Within r2SCAN ΔSCF on r2SCAN+rVV10 geometries, a Zr atom (in C4H13N2OZr; bonded to 2 N and O, and to 2 O of the surface) of the adsorbed product of the step O-Zr(NMe2)3* + H2O → O-Zr(NMe2)2(OH)* + HNMe2 (earlier: Zr(NMe2)4 binds at O-H and loses NMe2 as HNMe2) on surface-hydroxylated m-ZrO₂(-111) (4.5 OH_br/nm²) (coverage = 0.75/nm2) (remark: not checked against measurements; the product may have lower forms; less sure for a transition metal in a compound) is found to have a core-level Zr 3d5/2 binding-energy shift (relative to Zr bonded to 4 N in gaseous Zr(NMe2)4) of 0.35 eV, an initial-state part of the Zr 3d5/2 shift (relative to Zr bonded to 4 N in gaseous Zr(NMe2)4) of 1.07 eV and a final-state (screening) part of the Zr 3d5/2 shift (relative to Zr bonded to 4 N in gaseous Zr(NMe2)4) of -0.72 eV.